A Cl atom (in Cl2HOZr; bonded to Zr; one of 2 alike) of the adsorbed product of the step O-ZrCl3* + H2O → O-ZrCl2(OH)* + HCl (earlier: ZrCl4 binds at O-H and loses Cl as HCl) on α-cristobalite SiO2(101) with 4.9 Q³ silanols/nm² (adsorbed at an areal density of 0.61/nm²) was studied in r2SCAN ΔSCF on r2SCAN+rVV10 geometries (remark: not checked against measurements; the product may have lower forms), where its Cl 2p3/2 core-level shift (CLS) from the line of Cl bound to Zr in gas-phase ZrCl4 equals -1.83 eV, its Cl 2p3/2 BE shift, initial-state part (reference: Cl bonded to Zr in gas-phase ZrCl4) equals -1.37 eV and its final-state effect on the Cl 2p3/2 core-electron binding energy shift from Cl bonded to Zr in gaseous ZrCl4 equals -0.46 eV.
Within r2SCAN, polar orthorhombic (Pca21) HfO2 with Sc on 12.5% of the cation sites and F on 6.25% of the anion sites (stress-free, one quasi-random Hf28Sc4O60F4 cell, lowest unconstrained path found for polarization reversal in 32 formula units) (remark: not checked against measurements) is found to have a ferroelectric switching barrier of 52.5 meV per formula unit.
Within RPBE//rev-vdW-DF2, the reaction HMe-amd* → Me-amd* + H* on Al/Co-terminated CoAl(110) (HMe-amd: N,N'-dimethylacetamidine, Me-amd: N,N'-dimethylacetamidinate) is found to have a barrier height from the adsorbed reactant to the transition state of 0.51 eV and a transition-state energy relative to the gas-phase reactant of 0.29 eV.
An interstitial H atom neighboring Mg at the Al position (H_i–Mg_Al) in corundum (Al2O3) (charge +2, spin 1, about C1 symmetry, nucleus: O with 3 Al at 1.90 to 1.99 Å, with the most spin) was studied in PBEsol on HSE06 geometries, where its isotropic hyperfine interaction with the oxygen-17 nucleus equals -14.1 MHz, its ¹⁷O dipolar hyperfine coupling T (A∥ = a_iso + 2T) equals -43.3 MHz, its ¹⁷O quadrupole coupling constant equals -7.82 MHz and its atomic spin population (Voronoi partitioning) equals 0.605 electrons.
MoSi2 (I4/mmm, tetragonal) (C11b-type structure, fully relaxed shear deformation in the (001)[110] system) was studied in r2SCAN, where its shortest Si–Si bond length at peak stress among bonds present in the unstrained crystal equals 2.35 angstrom, its largest separation of initially neighboring silicon atoms at the highest stress reached equals 3.10 angstrom, its smallest molybdenum–silicon separation at maximum stress between atoms that were neighbours at zero strain equals 2.43 angstrom and its largest separation of initially neighbouring molybdenum and silicon atoms at the highest stress reached equals 2.88 angstrom.
A C atom (in C4H4S; bonded to H and C, and to 3 Mo of the surface) of reacted thiophene (rearranged) on bare Mo(110) (coverage 0.89 per nm²) was studied in r2SCAN on r2SCAN+rVV10 geometries (remark: other products may be lower), where its ground-state Bader charge of C equals -0.65 e, its atoms-in-molecules (AIM) charge on C with the core vacancy present and its charge counted equals -1.30 e and its increase in the adsorbate's Bader electron population with the core hole (an overestimate of the charge transfer) equals 0.91.
An In atom (bonded to 5 O; 3.88 Å from the defect) at an O vacancy (charge +2; the missing O was bonded to 3 In; nearest metals In at 2.3 Å, In at 2.5 Å, In at 2.7 Å, In at 3.2 Å and Ga at 3.5 Å) in amorphous InGaZnO4 (cooled at 270 K/ps) was studied in HSE06 on r2SCAN geometries (remark: such values missed their lab check, which had only other elements; a learned potential made the glass; the sign means little, as η is near 1), where its ¹¹⁵In C_Q equals -134 MHz.
Within transition-state theory on optB88-vdW//r2SCAN+rVV10, the reaction Ru(tmm)(CO)3 → Ru(tmm)(CO)2* + CO* (Ru(tmm)(CO)3 = tricarbonyl(trimethylenemethane)ruthenium) at a full inhibitor layer of butanethiol (bound by BuSH → C4H9S* + ½ H2; 5.6 per nm²) on clean TiN(100) surface (at a gas pressure of 10 Pa, in a 1.78 nm² simulation cell) (remark: not checked against measurements; from a constrained structure, not a true saddle; its electronic state is in doubt; the inhibitors move aside, over an unknown barrier; the reference layer relaxed to a lower form; with estimated vibrations) is found to have a common logarithm of the forward reaction rate coefficient (per second, from the adsorbed state) at 250 °C of -44.5.
gaseous SO(OH)2 (name: sulfurous acid) was studied in B2GP-PLYP-D3(BJ)//ωB97X-D3(BJ) (remark: not checked against measurements), where its adiabatic electron affinity (AEA) with the anion as a loose complex of fragments equals 2.03 eV and its negative-ion vertical detachment energy (ion made up of loosely held fragments) equals 2.09 eV.
Within HISS, C on N's site in β-Si3N4 (P63/m) (on the N site with 3 Si neighbours at a mean 1.73 Å, net spin 0 μB at charge +1 and 1 μB at charge 0) (remark: such values missed their lab check) is found to have a reorganisation energy λ for q = +1, starting at the q = 0 equilibrium geometry of 1.35 eV and a reorganisation energy λ for q = 0, starting at the q = +1 equilibrium geometry of 3.96 eV.
Within r2SCAN+rVV10//rev-vdW-DF2, the reaction IrF* → Ir* + F* on Ir(111) precovered with 16.5 Si per nm² (1.03 nm² cell) (remark: the same calculation in rev-vdW-DF2 missed its lab check on clean surfaces' barriers; the surface itself rearranges; the layer has a lower arrangement that the search missed; the barrier may be far too high, as the path may not begin at the reactant's lowest pose; counts from the reactant's rearranged layer; the top may be too high, as its layer is in a higher form than the reactant's; the layer is metastable) is found to have an activation energy of the reverse reaction from the separately adsorbed products of 2.14 eV.
a freestanding (10-10)-oriented α-Ga2O3 (corundum structure, R-3c) film 7 cation layers thick (hkl relative to a 5.0 Å × 5.0 Å × 13.4 Å cell, unpassivated) was studied in PBEsol on r2SCAN+rVV10 geometries (remark: not checked against measurements), where its surface energy per unit area (mean of both faces) equals 1.58 J/m^2, its energy relative to the bulk β (C2/m) phase equals 497.4 meV per cation, its energy of the crystal that it was cut from relative to the bulk β (C2/m) phase equals 24.7 meV per cation and its magnitude of the vacuum-level offset between the two faces equals 0.00 eV.